Calculated properties

wurtzite aluminum nitride, germanium-zinc pair (Ge_Al–Zn_Al), charge -1, spin 1/2, about C1 symmetry, nucleus: N with 3 Al at 1.86 to 1.88 Å and 1 Ge at 1.99 Å, 1.99 Å from the atom with the most spin; PBEsol on HSE06 geometries (remark: this charge is never the stable one); isotropic part of the nitrogen-14 hyperfine tensor: 68.5 MHz; nitrogen-14 anisotropic hyperfine parameter (A∥ − a)/2: 5.30 MHz; quadrupolar coupling constant CQ for nitrogen-14: 1.41 MHz; Voronoi spin population of the atom: 0.127 electrons